DFT results

Calculations on monoclinic As1 Cu3 S3 Se1 (space group #8) (biaxially strained by -2.25% in the (010) plane) with HSE12s (remark: doubtful) yield a computed energy band gap of 0.65 eV.
Calculations on orthorhombic Cd1 Li2 Se4 Si1 (space group #31) with PBEsol yield a me* of 0.20 m_e.
Calculations on hexagonal C1 Cs1 F1 O3 Sr1 (space group #187) (biaxially strained by -3% in the (11-20) plane) with HSE06 (remark: doubtful) yield a hole conductivity effective mass (directional harmonic mean) of 2.140 m_e.
Calculations on cubic Co1 F6 Ti1 (space group #225) with MACE-MPA-0 (machine-learned potential) yield a Hill shear modulus of 28.48 GPa, an aggregate Young's modulus Y (VRH) of 76.60 GPa, an elastic constant C11 of 174.7 GPa, an elastic constant C12 of 35.97 GPa, an elastic constant C44 of 14.13 GPa and a Poisson's ratio from the Hill-averaged bulk and shear moduli of 0.345.